Simulation summary

| compound | space group | system | theory | substitution energy [eV] |
|---|---|---|---|---|
| RuIr3 | P63/mmc | point defect Ni(Ir), 1 in 18 | HSE06 | 0.37 |